1. Ru substituting for Sc at the coincidence interface of Al3Sc(111) with N-terminated TiN(111), one solute atom per 0.87 nm², matched at 1:4 surface cells, rotated by 0°, TiN strained by -3.4% and -3.4%: PBEsol (remark: not checked against measurements; an idealized interface, with no sites tried inside the TiN) solute segregation energy to the energetically preferred site from a substitutional site in bulk Al3Sc (negative if bound) -0.42 eV
2. Ta on the Al site at the Σ11 (113)[1-10] symmetric tilt grain boundary in L1_2 Al3Sc, substitutional at the most compressed Al site, one solute per 1.11 nm²: r2SCAN (remark: not checked against measurements) ΔE_seg from a substitutional site in bulk Al3Sc (negative = attractive) 0.19 eV
3. substitutional Mn_Al at the coincidence boundary between Al3Sc (111) and N-terminated wz-AlN (000-1), most open Al site, solute density 1/1.16 nm⁻², coincidence cell 4:13, twist 13.9°, ε(AlN) = 3.2%, 3.2%: r2SCAN (remark: not checked against measurements; an idealized interface, with no sites tried inside the AlN) ΔE_seg from a substitutional site in bulk Al3Sc (negative = attractive) -0.25 eV
4. Co_Sc at the Al3Sc(111)//Ru(0001) CSL interface, one impurity atom per 0.87 nm², near-coincidence match of 3:13 surface cells, in-plane rotation 16.1°, misfit accommodated by straining the ruthenium 2.7% and 2.7%: r2SCAN (remark: not checked against measurements; an idealized interface, with no sites tried inside the Ru) solute segregation energy to the energetically preferred site from a substitutional site in bulk Al3Sc (negative if bound) -1.47 eV
5. Mn on Al sites at the coincidence-matched interface of bilayer graphene with Al3Sc(111), one solute atom per 0.87 nm², matched at 3:16 surface cells, rotated by 30°, graphene strained by 1.8% and 1.8%: r2SCAN+rVV10 (remark: not checked against measurements; an idealized interface, with no sites tried inside the graphene) solute segregation energy to the energetically preferred site from a substitutional site in bulk Al3Sc (negative if bound) 0.22 eV